Task: estimate the HSE06 result for YBiO2F2 (P-4m2, No. 115).
Answer: onset of strong absorption (10 per μm) 5.048 eV, reflectance at 589 nm 12.00 %, refractive index at 589 nm 2.060, extinction coefficient at 589 nm 0.000, refractive index at 193 nm 2.520 and extinction coefficient at 193 nm 0.781

Q: What does r2SCAN give for LiSrAs (P63/mmc)?
A: The onset of strong absorption (10 per μm) is 2.554 eV, the reflectance at 589 nm is 28.89 %, the refractive index at 589 nm is 3.310, the extinction coefficient at 589 nm is 0.208, the refractive index at 193 nm is 1.578 and the extinction coefficient at 193 nm is 1.940.